Computed values

According to HSE06-D3//r²SCAN+rVV10, 2-butyne adsorbed on hydroxylated α-Al2O3(0001), with 15.3 bridging OH per nm² (not dissociated, surface concentration 0.73E14 cm-2) (remark: not checked against measurements) has an adsorption energy (negative if bound) of -0.60 eV.
According to optB88-vdW//r²SCAN+rVV10, 2,2,6,6-tetramethyl-3,5-heptanedione (enol) adsorbed on bare TiN(100) (1.78 nm² cell) (remark: not checked against measurements) has a molecular adsorption energy (negative if bound) of -2.16 eV.
According to PBE0-D3(BJ)/SMD//B3LYP-D4, the hydrolysis of the Si–H bond of the silicon cluster model Si(SiH₃)₂(OH)-H in water (associative pathway in pure water, 3 extra explicit H2O) (remark: this method missed its lab check) has a Gibbs energy of the reactant complex relative to the separated reactants (25 °C) of 7.9 kJ/mol, a Gibbs energy of the intermediate relative to the separated reactants (adduct, 25 °C) of 89.5 kJ/mol, a Gibbs energy of the second transition state relative to the separated reactants (Si-H breaks and H transfer, 25 °C) of 89.2 kJ/mol and a Gibbs energy of the product complex relative to the separated reactants (25 °C) of -52.5 kJ/mol.
At the PBEsol + Landauer transport level, interstitial O at the asymmetric 64° grain boundary (8 -9 1 12)/(3 2 -5 -18) in hcp Ru (site ranked 2 of 159 from the most stable by a learned potential, 0.8 solute atoms per nm²) (remark: the same calculation in r2SCAN missed its lab check on pure metals' clean boundaries) shows a specific resistance added to the clean boundary's of 0.027 fΩ m², a specific resistance of 0.719 fΩ m², a mean electron reflection probability (incident from the (8 -9 1 12) grain) of 54.3 %, a mean electron reflection probability (incident from the (3 2 -5 -18) grain) of 56.2 % and a Landauer conductance per area of 0.7685 ×10¹⁵ S/m².